{"compound": "BaZrTeO6", "space_group": "P312", "method": "HSE", "theoretical least direct gap [eV]": 4.37}
{"compound": "HgZn2AsI3", "space_group": "Pmm2", "method": "HSE", "theoretical least direct gap [eV]": 1.83}
{"compound": "GeTe", "space_group": "P63mc", "method": "r²SCAN+rVV10", "theoretical least direct gap [eV]": 1.04}
{"compound": "KNaTa2Si4O14", "space_group": "Pc", "method": "HSE", "theoretical least direct gap [eV]": 5.65, "theoretical band gap with spin-orbit coupling [eV]": 5.53}